We ran PBEsol (partly with r2SCAN force constants) + T-matrix and Boltzmann transport on O-site S in monoclinic HfO₂ (neutral defect at a three-coordinate O site, S displaced from the site on relaxation, 1×10²⁰ defects per cm³) (remark: the same calculation in r2SCAN missed its lab check; the host's anharmonic force constants fit less well than usual) and found that its mean inverse phonon lifetime at 1.5 THz from defect-induced force-constant changes alone is 2.2 ns⁻¹, its mean inverse phonon lifetime at 2 THz from defect-induced force-constant changes alone is 9.2 ns⁻¹, its mean inverse phonon lifetime at 3 THz from defect-induced force-constant changes alone is 44 ns⁻¹, its mean inverse phonon lifetime at 4 THz from defect-induced force-constant changes alone is 58 ns⁻¹, its mean inverse phonon lifetime at 6 THz from defect-induced force-constant changes alone is 100 ns⁻¹ and its mean inverse phonon lifetime at 8 THz from defect-induced force-constant changes alone is 120 ns⁻¹.
When Ge-site Cr in zinc blende GeSi (1×10²⁰ neutral defects per cm³, each with 2 unpaired electrons, host modeled as ordered) is calculated with HSE06 (partly with r2SCAN force constants) + T-matrix and Boltzmann transport (remark: the same calculation in r2SCAN missed its lab check; leaves out scattering by the defect's spin or reorientation; from a small supercell, whose images affect the defect strongly; the real, disordered material conducts heat much less well), the mean inverse phonon lifetime at 0.5 THz from defect-induced force-constant changes alone is 0.033 ns⁻¹, the mean inverse phonon lifetime at 1 THz from defect-induced force-constant changes alone is 0.57 ns⁻¹, the mean inverse phonon lifetime at 1.5 THz from defect-induced force-constant changes alone is 3.7 ns⁻¹, the mean inverse phonon lifetime at 2 THz from defect-induced force-constant changes alone is 32 ns⁻¹, the mean inverse phonon lifetime at 3 THz from defect-induced force-constant changes alone is 92 ns⁻¹ and the mean inverse phonon lifetime at 4 THz from defect-induced force-constant changes alone is 66 ns⁻¹.
We ran r2SCAN + T-matrix and Boltzmann transport on Te on C's site in 3C-SiC (space group F-43m) (charge +2, no free-carrier scattering, 1e20 defects/cm³) (remark: this method missed its lab check on dopants that give free carriers; the defect's scattering is probably a little low) and found that its mean inverse phonon lifetime at 2 THz from defect-induced force-constant changes alone is 0.073 ns⁻¹, its mean inverse phonon lifetime at 3 THz from defect-induced force-constant changes alone is 0.43 ns⁻¹, its mean inverse phonon lifetime at 4 THz from defect-induced force-constant changes alone is 1.7 ns⁻¹, its mean inverse phonon lifetime at 6 THz from defect-induced force-constant changes alone is 15 ns⁻¹, its mean inverse phonon lifetime at 8 THz from defect-induced force-constant changes alone is 160 ns⁻¹ and its mean inverse phonon lifetime at 12 THz from defect-induced force-constant changes alone is 90 ns⁻¹.
We ran r2SCAN + T-matrix and Boltzmann transport on Ga-site Nb in monoclinic Ga₂O₃ (1×10²⁰ defects per cm³ on octahedral gallium sites, each of charge +2, ignoring scattering by free electrons and holes) (remark: this method missed its lab check on dopants that give free carriers; the defect's scattering is probably a little low; the longest shear waves are probably too slow) and found that its mean inverse phonon lifetime at 1 THz from defect-induced force-constant changes alone is 0.62 ns⁻¹.
When Mg-site As in periclase (MgO) (net charge +1 per defect, number density 1 x 10^20/cm^3, scattering by free charge carriers excluded) is calculated with HSE06 (partly with r2SCAN force constants) + T-matrix and Boltzmann transport (remark: the same calculation in r2SCAN missed its lab check on dopants that give free carriers; the defect's scattering is probably a little low), the mean inverse phonon lifetime at 2 THz from defect-induced force-constant changes alone is 0.034 ns⁻¹, the mean inverse phonon lifetime at 3 THz from defect-induced force-constant changes alone is 0.39 ns⁻¹, the mean inverse phonon lifetime at 4 THz from defect-induced force-constant changes alone is 4.2 ns⁻¹, the mean inverse phonon lifetime at 6 THz from defect-induced force-constant changes alone is 130 ns⁻¹, the mean inverse phonon lifetime at 8 THz from defect-induced force-constant changes alone is 59 ns⁻¹ and the mean inverse phonon lifetime at 12 THz from defect-induced force-constant changes alone is 140 ns⁻¹.
When a Re substitutional in diamond (C) (net charge -1 per defect, number density 1 x 10^20/cm^3, scattering by free charge carriers excluded) is calculated with r2SCAN + T-matrix and Boltzmann transport (remark: this method missed its lab check on dopants that give free carriers), the mean inverse phonon lifetime at 4 THz from defect-induced force-constant changes alone is 0.23 ns⁻¹, the mean inverse phonon lifetime at 6 THz from defect-induced force-constant changes alone is 1.2 ns⁻¹, the mean inverse phonon lifetime at 8 THz from defect-induced force-constant changes alone is 4.0 ns⁻¹, the mean inverse phonon lifetime at 12 THz from defect-induced force-constant changes alone is 34 ns⁻¹, the mean inverse phonon lifetime at 16 THz from defect-induced force-constant changes alone is 200 ns⁻¹ and the mean inverse phonon lifetime at 24 THz from defect-induced force-constant changes alone is 110 ns⁻¹.
We ran r2SCAN + T-matrix and Boltzmann transport on As in an interstitial position in c-BN (net charge +3 per defect, number density 1 x 10^20/cm^3, scattering by free charge carriers excluded) (remark: this method missed its lab check on dopants that give free carriers; the defect's scattering is probably a little low) and found that its mean inverse phonon lifetime at 3 THz from defect-induced force-constant changes alone is 1.4 ns⁻¹, its mean inverse phonon lifetime at 4 THz from defect-induced force-constant changes alone is 5.2 ns⁻¹, its mean inverse phonon lifetime at 6 THz from defect-induced force-constant changes alone is 42 ns⁻¹, its mean inverse phonon lifetime at 8 THz from defect-induced force-constant changes alone is 250 ns⁻¹, its mean inverse phonon lifetime at 12 THz from defect-induced force-constant changes alone is 270 ns⁻¹ and its mean inverse phonon lifetime at 16 THz from defect-induced force-constant changes alone is 160 ns⁻¹.
We ran HSE06 (partly with r2SCAN force constants) + T-matrix and Boltzmann transport on As-site O in zinc blende AlAs (q = +1, O relaxed off-site, no electron–phonon scattering, defect density 1e20 cm⁻³) (remark: the same calculation in r2SCAN missed its lab check on dopants that give free carriers; the defect's scattering is probably a little low) and found that its mean inverse phonon lifetime at 0.5 THz from defect-induced force-constant changes alone is 0.030 ns⁻¹, its mean inverse phonon lifetime at 1 THz from defect-induced force-constant changes alone is 0.63 ns⁻¹, its mean inverse phonon lifetime at 1.5 THz from defect-induced force-constant changes alone is 5.2 ns⁻¹, its mean inverse phonon lifetime at 2 THz from defect-induced force-constant changes alone is 36 ns⁻¹, its mean inverse phonon lifetime at 3 THz from defect-induced force-constant changes alone is 75 ns⁻¹ and its mean inverse phonon lifetime at 4 THz from defect-induced force-constant changes alone is 110 ns⁻¹.
We ran r2SCAN + T-matrix and Boltzmann transport on Ga-site Ag in zinc blende GaAs (net charge -2 per defect, number density 1 x 10^20/cm^3, scattering by free charge carriers excluded) (remark: this method missed its lab check on dopants that give free carriers; the defect's scattering is probably a little low) and found that its mean inverse phonon lifetime at 0.5 THz from defect-induced force-constant changes alone is 0.029 ns⁻¹, its mean inverse phonon lifetime at 1 THz from defect-induced force-constant changes alone is 0.68 ns⁻¹, its mean inverse phonon lifetime at 1.5 THz from defect-induced force-constant changes alone is 17 ns⁻¹, its mean inverse phonon lifetime at 2 THz from defect-induced force-constant changes alone is 81 ns⁻¹, its mean inverse phonon lifetime at 3 THz from defect-induced force-constant changes alone is 56 ns⁻¹ and its mean inverse phonon lifetime at 4 THz from defect-induced force-constant changes alone is 2.2 ns⁻¹.
When Al-site Zn in 2H-AlN (net charge -1 per defect, number density 1 x 10^20/cm^3, scattering by free charge carriers excluded) is calculated with PBEsol (partly with r2SCAN force constants) + T-matrix and Boltzmann transport (remark: the same calculation in r2SCAN missed its lab check on dopants that give free carriers; the defect's scattering is probably a little low), the mean inverse phonon lifetime at 2 THz from defect-induced force-constant changes alone is 0.089 ns⁻¹, the mean inverse phonon lifetime at 3 THz from defect-induced force-constant changes alone is 0.48 ns⁻¹, the mean inverse phonon lifetime at 4 THz from defect-induced force-constant changes alone is 1.8 ns⁻¹, the mean inverse phonon lifetime at 6 THz from defect-induced force-constant changes alone is 35 ns⁻¹, the mean inverse phonon lifetime at 8 THz from defect-induced force-constant changes alone is 62 ns⁻¹ and the mean inverse phonon lifetime at 12 THz from defect-induced force-constant changes alone is 56 ns⁻¹.
When In-site B in c-In₂O₃ (B displaced from the C2 In site (B_i–V_In-like), q = 0, 1×10²⁰ defects/cm³) is calculated with r2SCAN + T-matrix and Boltzmann transport (remark: this method missed its lab check), the mean inverse phonon lifetime at 0.5 THz from defect-induced force-constant changes alone is 0.18 ns⁻¹, the mean inverse phonon lifetime at 1 THz from defect-induced force-constant changes alone is 3.5 ns⁻¹, the mean inverse phonon lifetime at 1.5 THz from defect-induced force-constant changes alone is 33 ns⁻¹, the mean inverse phonon lifetime at 2 THz from defect-induced force-constant changes alone is 110 ns⁻¹, the mean inverse phonon lifetime at 3 THz from defect-induced force-constant changes alone is 130 ns⁻¹ and the mean inverse phonon lifetime at 4 THz from defect-induced force-constant changes alone is 130 ns⁻¹.
When N-site As in β-Si₃N₄ (1×10²⁰ cm⁻³ neutral defects, As relaxed away from the ideal 6h N position) is calculated with PBEsol (partly with r2SCAN force constants) + T-matrix and Boltzmann transport (remark: the same calculation in r2SCAN missed its lab check; this method makes the pure crystal's conductivity far too high), the mean inverse phonon lifetime at 2 THz from defect-induced force-constant changes alone is 0.81 ns⁻¹, the mean inverse phonon lifetime at 3 THz from defect-induced force-constant changes alone is 9.5 ns⁻¹, the mean inverse phonon lifetime at 4 THz from defect-induced force-constant changes alone is 18 ns⁻¹, the mean inverse phonon lifetime at 6 THz from defect-induced force-constant changes alone is 130 ns⁻¹, the mean inverse phonon lifetime at 8 THz from defect-induced force-constant changes alone is 130 ns⁻¹ and the mean inverse phonon lifetime at 12 THz from defect-induced force-constant changes alone is 110 ns⁻¹.
We ran PBEsol (partly with r2SCAN force constants) + T-matrix and Boltzmann transport on Zn-site Ni in wurtzite ZnO (space group P6₃mc) (defect density 1e20 cm-3, +1 charge state, 3 unpaired spins, electron-phonon scattering not included) (remark: the same calculation in r2SCAN missed its lab check on dopants that give free carriers; the defect's scattering is probably a little low; leaves out scattering by the defect's spin or reorientation; the longest shear waves are probably too slow) and found that its mean inverse phonon lifetime at 0.5 THz from defect-induced force-constant changes alone is 0.0060 ns⁻¹ and its mean inverse phonon lifetime at 1 THz from defect-induced force-constant changes alone is 0.076 ns⁻¹.
When Ga-site Si in wurtzite GaN (space group P6₃mc) (net charge +1 per defect, number density 1 x 10^20/cm^3, scattering by free charge carriers excluded) is calculated with r2SCAN + T-matrix and Boltzmann transport (remark: this method missed its lab check on dopants that give free carriers; the defect's scattering is probably a little low), the mean inverse phonon lifetime at 1 THz from defect-induced force-constant changes alone is 0.011 ns⁻¹, the mean inverse phonon lifetime at 1.5 THz from defect-induced force-constant changes alone is 0.053 ns⁻¹, the mean inverse phonon lifetime at 2 THz from defect-induced force-constant changes alone is 0.17 ns⁻¹, the mean inverse phonon lifetime at 3 THz from defect-induced force-constant changes alone is 1.0 ns⁻¹, the mean inverse phonon lifetime at 4 THz from defect-induced force-constant changes alone is 4.9 ns⁻¹ and the mean inverse phonon lifetime at 6 THz from defect-induced force-constant changes alone is 28 ns⁻¹.
We ran r2SCAN + T-matrix and Boltzmann transport on a Rh substitutional in Si-I (net charge +1 per defect, number density 1 x 10^20/cm^3, scattering by free charge carriers excluded) (remark: this method missed its lab check on dopants that give free carriers) and found that its mean inverse phonon lifetime at 1 THz from defect-induced force-constant changes alone is 0.041 ns⁻¹, its mean inverse phonon lifetime at 1.5 THz from defect-induced force-constant changes alone is 0.20 ns⁻¹, its mean inverse phonon lifetime at 2 THz from defect-induced force-constant changes alone is 0.60 ns⁻¹, its mean inverse phonon lifetime at 3 THz from defect-induced force-constant changes alone is 4.2 ns⁻¹, its mean inverse phonon lifetime at 4 THz from defect-induced force-constant changes alone is 83 ns⁻¹ and its mean inverse phonon lifetime at 6 THz from defect-induced force-constant changes alone is 77 ns⁻¹.
We ran HSE06 (partly with r2SCAN force constants) + T-matrix and Boltzmann transport on Ga-site W in 3C-GaP (defect density 1e20 cm-3, +1 charge state, 2 unpaired spins, electron-phonon scattering not included) (remark: the same calculation in r2SCAN missed its lab check on dopants that give free carriers; the defect's scattering is probably a little low; leaves out scattering by the defect's spin or reorientation; from a small supercell, whose images affect the defect strongly) and found that its mean inverse phonon lifetime at 0.5 THz from defect-induced force-constant changes alone is 0.0050 ns⁻¹, its mean inverse phonon lifetime at 1 THz from defect-induced force-constant changes alone is 0.095 ns⁻¹, its mean inverse phonon lifetime at 1.5 THz from defect-induced force-constant changes alone is 0.63 ns⁻¹, its mean inverse phonon lifetime at 2 THz from defect-induced force-constant changes alone is 2.8 ns⁻¹ and its mean inverse phonon lifetime at 3 THz from defect-induced force-constant changes alone is 23 ns⁻¹.